DFT results

At the r2SCAN+U level, monoclinic Cu3O12Ta2Ti2 [C2/m] shows a mean atoms-in-molecules (AIM) charge on Cu of 1.24 e, a mean atoms-in-molecules (AIM) charge on Ti of 2.43 e, a mean atoms-in-molecules (AIM) charge on Ta of 3.05 e and a mean atoms-in-molecules (AIM) charge on O of -1.22 e. At the r2SCAN+U level, rhombohedral I6K2PuRb [R3] shows a Pu spin moment magnitude (with SOC) of 4.76 μB and a total spin moment (SOC included) of 4.86 μB per formula unit. At the r2SCAN level, GdSc3(BO3)4 [P-1] shows an electron effective mass along an axis tilted 24 degrees from [11−1] of 1.9 m_0, an electron effective mass along an axis tilted 12 degrees from [101] of 2.2 m_0 and an electron effective mass along an axis tilted 25 degrees from [1−1−1] of 2.4 m_0. At the r2SCAN level, orthorhombic GeKNO [Pca2_1] shows an elastic constant C11 of 151 GPa, an elastic constant C12 of 56.4 GPa, an elastic constant C13 of 37.9 GPa, an elastic constant C22 of 116 GPa, an elastic constant C23 of 45.8 GPa and an elastic constant C33 of 206 GPa. According to r2SCAN, tetragonal Pt9Sb2Zn [P4/mmm] has a DOS at the Fermi level of 0.38 per eV per atom. At the r2SCAN level, hexagonal Au4BaSn6 [P-6m2] shows a mean atoms-in-molecules (AIM) charge on Ba of 1.33 e, a mean atoms-in-molecules (AIM) charge on Au of -0.91 e and a mean atoms-in-molecules (AIM) charge on Sn of 0.39 e. According to r2SCAN, monoclinic BrCLaN2 [P2_1/m] has an EFG tensor eigenvalue Vzz for Br of 7.82 ×10²¹ V/m², a ηQ(Br) of 0.73, a magnitude of the Br quadrupole coupling constant of 58.4 MHz and a highest Br NQR frequency of 31.7 MHz. At the HSE06 level, rhombohedral AlIn2MoO6 [R3] shows a theoretical energy gap of 1.61 eV. According to r2SCAN, tetragonal Ag5BaLa4 [P4/mmm] has an elastic constant C11 of 64.0 GPa, an elastic constant C12 of 39.5 GPa, an elastic constant C13 of 38.1 GPa, an elastic constant C33 of 67.7 GPa, an elastic constant C44 of 18.6 GPa and an elastic constant C66 of 21.7 GPa. According to r2SCAN+rVV10, monoclinic Ag2CeRb2Se4 [C2/m] has an atomic volume of 28.0 Å^3/atom. According to r2SCAN, orthorhombic CoFe14Mn [Cmmm] (remark: metallic, and in good metals electrons carry most of the heat) has a B/G ratio of 2.25, a P-wave velocity VP of 5.88 km/s, a transverse elastic wave velocity vt of 3.10 km/s, a Debye-averaged speed of sound of 3.47 km/s, a Debye characteristic temperature of 453 K and a minimum phonon thermal conductivity of 1.3 W/(m·K). According to r2SCAN, orthorhombic BeLuPt2 [Cmcm] has an intensity reflection coefficient at 450 nm of 51 %, an intensity reflection coefficient at 550 nm of 51 %, an intensity reflection coefficient at 633 nm of 58 % and an intensity reflection coefficient at 650 nm of 58 %. According to r2SCAN, RuCuP [Pmn21] has an interband contribution to ε2 at 3 eV of 13 and an interband contribution to ε2 at 5 eV of 7.7. At the r2SCAN+rVV10 shifted to the HSE06 gap level, monoclinic RbSc5Se8 [C2/m] shows a theoretical offset of the absorption onset above the band gap of 0.44 eV, a direct-transition absorption onset at α = 10 × 10⁴ cm⁻¹ of 2.80 eV, an optical absorption coefficient for vertical transitions at a wavelength of 589 nm of 0.079 per μm and a η_max of an ideal 0.5 μm thick solar cell (direct transitions only) of 12.9 %. According to HSE06, monoclinic AsO5PuTl [C2/c] has a theoretical lowest direct bandgap of 2.78 eV. At the r2SCAN with spin–orbit coupling level, rhombohedral CaCl8Ga2Hg [R-3] shows a VB spin splitting of 0.00 meV, a valence-band spin-splitting coefficient α of 0.00 eV Å, a spin splitting ΔCB of 0.00 meV and a coefficient α of the linear-in-k spin splitting in the conduction band of 0.00 eV Å. According to r2SCAN, orthorhombic Hf6Ir5Mo [Cmmm] has a mean atoms-in-molecules (AIM) charge on Hf of 1.68 e, a mean atoms-in-molecules (AIM) charge on Mo of -0.76 e and a mean atoms-in-molecules (AIM) charge on Ir of -1.86 e. According to r2SCAN, Rb2IrBr2F4 [I4/mmm] has a number of electrons in occupied 4p states per Rb atom of 6.0, a DOS-weighted average of E − E_VBM over occupied Rb 4p states of -9.87 eV, a number of electrons in occupied 5d states per Ir atom of 6.7, a DOS-weighted average of E − E_VBM over occupied Ir 5d states of -3.27 eV, a number of electrons in occupied 4p states per Br atom of 5.4 and a DOS-weighted average of E − E_VBM over occupied Br 4p states of -2.05 eV. At the r2SCAN level, orthorhombic Cu3RhSr [Cmcm] shows a number of electrons in occupied 4d states per Rh atom of 8.6, a Rh 4d-band center vs. EF (occupied states) of -2.48 eV, a number of electrons in occupied 3d states per Cu atom of 9.8 and a Cu 3d-band center vs. EF (occupied states) of -2.85 eV. According to r2SCAN, orthorhombic K2O2Pt [Immm] has a nearest-neighbour Pt–O distance of 2.06 Å and a nearest-neighbour K–O distance of 2.77 Å. At the r2SCAN level, tetragonal Co2CuSc3 [P4/mmm] shows a σ_abs/V for a small spherical nanoparticle in water at λ = 400–700 nm of 16 μm²/μm³ and a σ_abs/V for a small spherical nanoparticle in water at λ = 700–1350 nm of 8.6 μm²/μm³. According to r2SCAN, monoclinic AgGa2O6V [C2/c] has a mean Bader basin volume V_Bader of Ag of 20.4 Å^3, a mean Bader basin volume V_Bader of Ga of 8.1 Å^3, a mean Bader basin volume V_Bader of V of 7.5 Å^3 and a mean Bader basin volume V_Bader of O of 15.2 Å^3. According to r2SCAN, tetragonal FeIn4Rh5 [P4/mmm] has a mean atoms-in-molecules (AIM) charge on Fe of 0.73 e, a mean atoms-in-molecules (AIM) charge on Rh of -0.68 e and a mean atoms-in-molecules (AIM) charge on In of 0.67 e. According to r2SCAN, rhombohedral C3Ce2Fe17 [R-3m] has a product of resistivity and electron mean free path along the least favourable axis of 28.6 ×10⁻¹⁶ Ω m² and a transport spin polarisation of 54 %.